crystal & space group & functional & remark & result \\
\hline
Dy$_{3}$Ni$_{13}$B$_{2}$ & No. 191 & r2SCAN & - & mean Bader charge (Dy) 1.60 e; mean Bader charge (Ni) -0.32 e; mean Bader charge (B) -0.33 e \\
Y$_{2}$FeAl$_{4}$Ge$_{2}$ & No. 139 & r2SCAN & - & field gradient Vzz (Y) 1.05 ×10²¹ V/m²; field gradient's asymmetry (Y) 0.04; field gradient Vzz (Fe) 3.96 ×10²¹ V/m²; field gradient's asymmetry (Fe) 0.06; field gradient Vzz (Al) 3.91 ×10²¹ V/m²; field gradient's asymmetry (Al) 0.92 \\
Ga7Al5 & C2/m & r2SCAN & - & electrons per atom (filled shells, Ga 4s) 1.2; band centre from the Fermi level (filled shells, Ga 4s) -5.40 eV; electrons per atom (filled shells, Ga 4p) 1.9; band centre from the Fermi level (filled shells, Ga 4p) -4.56 eV; electrons per atom (filled shells, Al 3p) 1.9; band centre from the Fermi level (filled shells, Al 3p) -4.75 eV \\
La$_{3}$Sc$_{5}$ & No. 65 & r2SCAN & - & nearest neighbours (La–Sc) 3.28 Å; nearest neighbours (Sc–Sc) 3.36 Å \\
Y$_{2}$O$_{2}$(SeO$_{4}$) & No. 142 & r2SCAN & - & shear modulus 58.7 GPa; Young's modulus 152 GPa; Poisson ratio 0.30; density 5.16 g/cm³; hydrostatic bulk modulus 126 GPa; universal anisotropy index 0.18 \\
Cs$_{2}$NaZrI$_{6}$ & No. 12 & r2SCAN+rVV10 & - & mean electron effective mass 2.20 electron masses \\
Nb$_{4}$CoAs & No. 124 & r2SCAN & metallic, and in good metals electrons carry most of the heat & bulk over shear modulus 1.91; longitudinal sound speed 6.25 km/s; transverse sound speed 3.47 km/s; mean sound speed 3.87 km/s; Debye temperature 454 K; minimum lattice thermal conductivity 1.1 W/(m K) \\
LaCuGa$_{11}$ & No. 12 & r2SCAN & - & width of hyperbolic range 0.00 eV; mean interband ε2 from 800 to 2500 nm 105 \\
Mn$_{2}$Pd$_{2}$Au & No. 12 & r2SCAN & - & resistivity times mean free path along worst axis 28.0 ×10⁻¹⁶ Ω m² \\
Ag$_{6}$Zn$_{6}$Bi & No. 71 & r2SCAN & - & plasma frequency 4.40 eV; rms Fermi velocity 6.98 ×10⁵ m/s; resistivity times mean free path 18.8 ×10⁻¹⁶ Ω m²; lowest plasma frequency 3.85 eV; highest plasma frequency 4.67 eV; resistivity times mean free path along best axis 16.9 ×10⁻¹⁶ Ω m² \\
Sr2RhIr3As4 & P-4m2 & r2SCAN & - & states at the Fermi level 0.42 per eV per atom \\
skutterudite EuFe$_{4}$P$_{12}$ & - & r2SCAN & - & states at the Fermi level 0.22 per eV per atom \\
Rh3Te2 & Cmcm & r2SCAN & - & mean Bader basin volume (Rh) 16.6 Å³; mean Bader basin volume (Te) 20.2 Å³ \\
Sc2IrSn & P4/mmm & r2SCAN & - & elastic constant (C11) 205 GPa; elastic constant (C12) 48.6 GPa; elastic constant (C13) 75.1 GPa; elastic constant (C33) 125 GPa; elastic constant (C44) 35.8 GPa; elastic constant (C66) 38.0 GPa \\
ScPtB$_{4}$ & No. 55 & r2SCAN & - & reflectance (450 nm) 41 %; reflectance (550 nm) 39 %; reflectance (633 nm) 39 %; reflectance (650 nm) 40 % \\
InTi4N3 & P63/mmc & r2SCAN & - & width of hyperbolic range 0.00 eV; mean interband ε2 from 800 to 2500 nm 49 \\
Ag$_{2}$CuPdF$_{6}$ & No. 14 & r2SCAN+U & - & energy above hull 12 meV/atom; density 6.28 g/cm³ \\
Zr$_{8}$Rh & No. 139 & r2SCAN & - & mean Bader charge (Zr) 0.24 e; mean Bader charge (Rh) -1.90 e \\
AgBiSnSe$_{4}$ & No. 74 & r2SCAN+rVV10 & - & permittivity at 633 nm (ε1) 12; permittivity at 633 nm (ε2) 2.6 \\
Cs$_{3}$TmBi$_{2}$Se$_{6}$ & No. 12 & r2SCAN+rVV10 & - & hole mass (at 3° from a) 0.62 m_e; hole mass (along b) 0.67 m_e; hole mass (at 3° from the normal to the ab plane) 4.6 m_e \\
TiNb$_{2}$Zn & No. 123 & r2SCAN & - & nearest neighbours (Nb–Nb) 2.76 Å; nearest neighbours (Ti–Zn) 2.76 Å \\
Zr$_{2}$P$_{3}$S & No. 99 & r2SCAN & - & mean Bader charge (Zr) 1.89 e; mean Bader charge (P) -0.87 e; mean Bader charge (S) -1.17 e \\
Mo2Fe3Si & P63/mmc & r2SCAN & - & interband ε2 (0.5 eV) 81; interband ε2 (0.75 eV) 55; interband ε2 (1 eV) 42; interband ε2 (1.25 eV) 40; interband ε2 (1.5 eV) 35; interband ε2 (2 eV) 30 \\
ZrAgZn14 & Amm2 & r2SCAN & - & resistivity times mean free path along worst axis 19.6 ×10⁻¹⁶ Ω m² \\